| Compound | Space group | Case | Theory | Average DOS within approximately ±0.4 eV of the Fermi level [states/eV per atom] |
|---|---|---|---|---|
| Au5In3 | Cmcm | V(In)[0] center (9-fold site), cell size N_atoms = 32 | DFT-r2SCAN | 0.326 |